{"formula": "tetragonal Ba2Sr4PbSnO2", "sg": "P-4m2, no. 115", "xc": "PBE0", "remark": "doubtful: it includes the strain energy of another functional's geometry", "energy of mixing from Sr6PbSnO2 and Ba6PbSnO2 in the P4/mmm structure [meV/atom]": 23.65}